Calculated properties

Crystal & Symmetry & System & Functional & Remark & Result \\
\hline
monoclinic Ti2V2Si3Ge & #6 & -1.2% axial strain in the [100] direction & rSCAN & - & density of states within about 0.2 eV of the Fermi energy 0.642 states/eV per atom \\
Ni3Sb & Pm-3m & - & DFT-r2SCAN & - & density of states within about 0.2 eV of the Fermi energy 0.854 states/eV per atom; average vF 2.758 10⁵ m/s; Hill shear modulus 66.53 GPa; Young's modulus (Voigt–Reuss–Hill average) 178.4 GPa; c11 265.1 GPa; c12 147.7 GPa \\
tetragonal W7Ru & #115 & - & PW91 & doubtful & density of states within about 0.2 eV of the Fermi energy 0.687 states/eV per atom \\
RbCuVN2 & P-4m2 & - & DFT-PBEsol & - & density of states within about 0.2 eV of the Fermi energy 0.406 states/eV per atom; spin polarization ratio near the Fermi energy 44.91 %; highest spin magnetic moment among all atomic sites 0.678 Bohr magnetons \\